First-principles data

[AMSET without the carriers' screening of phonons (r2SCAN's bands fitted to HSE06's, with spin-orbit coupling)] LiMoO2 (P-1), temperature: 900, bands: hse06, carriers: holes, doping: 19: AMSET-calculated hole mobility μh at 900 K = 1 cm² V⁻¹ s⁻¹, hole drift mobility along the second-best axis at T = 900 K from AMSET = 0.0 cm² V⁻¹ s⁻¹, polar optical phonon (POP) fraction of intrinsic hole scattering at 900 K = 93 %, polar optical phonon scattering rate of holes in the pure crystal at 900 K = 522.6 per ps, hole mobility at p = 10¹⁹ cm⁻³ and 900 K (AMSET) = 1 cm² V⁻¹ s⁻¹, hole conductivity σp from AMSET (10¹⁹ holes/cm³, 900 K) = 1 S/cm